{"compound": "InGaZnO₄ in the amorphous phase", "system": "In atom (neighbours O at 2.10, 2.20, 2.23, 2.24 and 2.41 Å; H at 1.80 Å; nearest metal Zn at 3.09 Å; 1.8 Å from the defect) at an O vacancy holding one H (charge -1; as H on metal; the missing O was bonded to 3 In and 1 Ga; nearest metals Ga at 1.5 Å, Zn at 1.9 Å, Ga at 2.2 Å, Zn at 3.2 Å and Ga at 3.3 Å)", "method": "LAK ΔSCF on r²SCAN geometries", "remark": "not checked against measurements; a learned potential made the glass; metals trap two of the electrons, and in HSE06 such forms are almost never as stable as charge +1; without the cell's charged background, about 0.2 eV higher per unit of positive charge", "In 3d core-level shift (CLS) from the mean In binding energy in the pristine film [eV]": -0.28}
{"compound": "cubic indium oxide", "system": "fluorine-nitrogen pair (F(O)–N(O)), charge 0, atom: In with 4 O at 2.11 to 2.26 Å, 1 N at 2.12 Å and 1 F at 2.53 Å, 2.1 Å from the defect", "method": "HSE06 ΔSCF on r²SCAN geometries", "remark": "such values missed their lab check, which had only other elements", "In 3d binding energy shift with respect to the corresponding site in the pristine bulk [eV]": -0.15, "In 3d XPS chemical shift vs. the mean of all indium sites in the defect-free crystal [eV]": -0.14}